First-principles data

CaTiTa2V2Co2Ru3Sb6 (P3m1) (temperature: 300) was studied in DFT-r2SCAN, where its c-axis κ_lat at 300 K from first-principles Boltzmann transport (r²SCAN) equals 2.99 W/(m K).
KSbS2 (Cc) was studied in DFT-r2SCAN, where its ion-clamped dielectric constant (r²SCAN) equals 4.71.
Ba3GaN3 (Pnma) (temperature: 300) was studied in Boltzmann equation in PET-MAD, on a structure that the potential relaxed and DFT didn't, where its relative coherence contribution to the lattice thermal conductivity at 300 K (BTE, machine-learned potential) equals 20.11 %, its 4-phonon scattering normalised by total scattering for heat-transporting modes at 300 K (phonon Boltzmann equation, MLFF) equals 7.9 %, its phonon MFP at 50% of cumulative κL at 300 K from the Boltzmann transport equation with an MLIP equals 17.3 nm, its a-axis lattice thermal conductivity at 300 K (BTE, machine-learned potential) equals 1.22 W/(m K), its lattice thermal conductivity along the b axis at 300 K from the Boltzmann transport equation with a machine-learning potential equals 1.83 W/(m K) and its κph ∥ c (300 K, BTE, ML potential) equals 1.14 W/(m K).
calcium hafnium nitride (Ca₄HfN₄) (P1̄, no. 2) was studied in G0W0 from r2SCAN, where its G₀W₀ onset energy for fast impact ionization by hot electrons equals 6.6 eV, its one-shot GW band gap adopted for the impact-ionization rate calculation equals 2.32 eV, its hole energy at the onset of rapid impact ionization from G₀W₀ equals 11.9 eV and its hot-electron lifetime 15 eV above the conduction band edge (G0W0) equals 0.50 fs.